Simulation summary

Task: estimate the r2SCAN shifted to the HSE06 gap result for Ag3ClF2 [Pmmn, #59].
Answer: real part of the refractive index for E ∥ a at 589 nm 2.10, b-axis refractive index at 589 nm 2.10 and c-axis refractive index at 589 nm 2.08

Q: What does r2SCAN+rVV10 give for C20H30F6FeP [C2/m, #12]?
A: The Fe local moment is 1.05 μ_B.

Task: estimate the r2SCAN+rVV10 result for Ga3Bi5Cl12 [R-3c, #167].
Answer: linear pressure coefficient of Eg -19.3 meV/GPa, theoretical band-gap deformation potential dE_g/d ln V 0.39 eV, theoretical aV (lowest direct gap) -0.05 eV and incompressibility K 19.9 GPa

Task: estimate the r2SCAN shifted to the HSE06 gap result for NbLiO3 [R3m, #160].
Answer: refractive index extrapolated to infinite wavelength 2.05, high-frequency dielectric constant ε∞ 4.21, RI at 589 nm 2.11, zero-frequency electronic birefringence Δn(0) 0.132, birefringence at 589 nm 0.148 and Abbe number 26
Experimentally, NbLiO3 (R3c) has a refractive index of 2.3 (at 515 nm), an electronic permittivity of 4.5 (single crystal, at 1060 nm, square of refractive index at 1.06 um) and a size of the birefringence of 0.09 (single crystal, at 589 nm).